According to MACE-MPA-0 (machine-learned potential), a Cl dopant on a N site in rock-salt TiN in Fm-3m (1-in-16 replacement) has a substitution energy of 3.96 eV.

According to GGA-PBE, Zn substituting for Al (next to 4 P) in Al2PAs in P-4m2 (1 in 16) has a substitution energy of 1.45 eV.